A Zn-for-Al substitution (7-fold site) in Al<sub>3</sub>LaGe<sub>2</sub> (space group P6<sub>3</sub>/mmc) (1 in every 18 substituted) was studied in rev-vdW-DF2 (remark: doubtful: it includes the strain energy of another functional's geometry), where its substitutional energy equals 0.02 eV.
Within DFT-PBEsol, HgAuAgO<sub>4</sub> (space group P-1) is found to have a harmonic mean of the directional hole effective masses of 2.144 m0 and an excess enthalpy over a mechanical mixture of I41/a Ag<sub>2</sub>HgO<sub>4</sub> and I41/a Au<sub>2</sub>HgO<sub>4</sub> of -4.765 meV atom⁻¹.
A S-for-As substitution (site 2 of 2) in ordered Ta<sub>0.25</sub>Nb<sub>0.75</sub>As<sub>0.5</sub>P<sub>0.5</sub> (space group C2) (1 in every 8 substituted) was studied in DFT-r2SCAN, where its lattice parameter a equals 4.788 Å, its lattice parameter b equals 11.58 Å, its cell parameter along the c axis equals 4.788 Å, its doped-site bond distance d<sub>avg</sub>, averaged over the 6 nearest neighbours equals 2.568 Å and its per-atom volume change ΔV/V<sub>0</sub> equals -0.744 %.
Within rev-vdW-DF2, the (110) surface plane of Al<sub>2</sub>PdLa<sub>2</sub> (space group C2/m) (t<sub>film</sub> = 8.4 Å) is found to have an electron work function of 3.35 eV.